Simulation summary

r²SCAN predicts that Ca2PdZn2P3 (P63/mmc, No. 194) has a N(EF) of 0.17 per eV per atom.
r²SCAN predicts that Hf3Pd2Ga4 (C2/m, No. 12) has a N(EF) of 0.63 per eV per atom.
r²SCAN gives SrYAg2 (Amm2, No. 38) a N(EF) of 0.60 per eV per atom.
r²SCAN+rVV10 gives La7SbBr12 (R-3) a N(EF) of 0.37 per eV per atom.
r²SCAN+rVV10 gives La8SnSb5 (I-4, No. 82) a N(EF) of 1.09 per eV per atom.
r²SCAN gives Ru5Ga6 (Immm, No. 71) a N(EF) of 0.64 per eV per atom.
r²SCAN gives CaSc2Ga4 (Immm, No. 71) a N(EF) of 0.60 per eV per atom.
r²SCAN+rVV10 gives PuICl (P3m1) a N(EF) of 0.84 per eV per atom.